Calculated properties

Calculations on monoclinic CuMnSe4 in P2_1/c with r²SCAN yield a nearest neighbours (Se–Se) of 2.36 Å, a nearest neighbours (Cu–Se) of 2.58 Å and a nearest neighbours (Mn–Se) of 2.65 Å.

Calculations on tetragonal BaAu12 in I4/mmm with r²SCAN yield a nearest neighbours (Au–Au) of 2.78 Å and a nearest neighbours (Ba–Au) of 3.34 Å.

Calculations on InCl2F in Immm with r2SCAN+rVV10 yield a nearest neighbours (In–F) of 2.09 Å and a nearest neighbours (In–Cl) of 2.51 Å.

With r²SCAN, we obtain for monoclinic SrCuAs2O7 in P2_1/c a nearest neighbours (As–O) of 1.65 Å, a nearest neighbours (Cu–O) of 1.91 Å and a nearest neighbours (Sr–O) of 2.51 Å.

With r2SCAN+rVV10, we obtain for triclinic C16H28Co2N2O22P4 in P-1 a nearest neighbours (Co–O) of 1.98 Å.

Calculations on SrAcGa3 in Cmcm with r²SCAN yield a nearest neighbours (Ga–Ga) of 2.53 Å, a nearest neighbours (Sr–Ga) of 3.32 Å and a nearest neighbours (Ac–Ga) of 3.45 Å.

With r²SCAN, we obtain for tetragonal YHfIr2 in P4/mmm a nearest neighbours (Hf–Ir) of 2.78 Å and a nearest neighbours (Y–Ir) of 3.04 Å.

Calculations on monoclinic Cs2TlAcCl6 in P2_1/c with r2SCAN+rVV10 yield a nearest neighbours (Ac–Cl) of 2.86 Å, a nearest neighbours (Tl–Cl) of 3.11 Å and a nearest neighbours (Cs–Cl) of 3.44 Å.